First-principles data

WMoO6 in Pmn21, two-dimensional structure, thickness of 2 layers / DFT-PBE / valence band maximum below the vacuum level: 8.83 eV